Q: What does HSE06+BSE give for a 2D slab of ordered SnS0.5Se1.5 (Cm) (layer count 1)?
A: The binding energy of the lowest direct exciton is 0.665 eV.

Task: estimate the r²SCAN result for neutral Sn on the Ge site (Sn_Ge) (site 5 of 5) in SnGe11 (C222) (24-atom simulation cell).
Answer: mean outward shift of the defect site's first shell of neighbours 0.117 Å and largest shift of a host atom 0.130 Å